- Mn_Ru at the Σ5 (310)[001] STGB of CsCl-type RuAl, substitutional at a Ru site 1.2 Å from the GB plane, one solute per 0.84 nm²: r2SCAN (remark: not checked against measurements) segregation energy relative to a substitutional site in bulk RuAl (negative = favorable segregation) 0.41 eV